Computed values

- second transition state in the aqueous cleavage of the In-O bond of [In(OH)3-OSi(OH)3]⁻ (a cluster model of a silicate of In) by HCl, 3 further explicit waters, etchant at 1 mol/L, its parts already together, a path on which the metal first binds the new group; at this point: 2 H transfers: B3LYP-D4/C-PCM In-O distance (bond to the leaving group) 2.210 Å, magnitude of the imaginary frequency 325 cm-1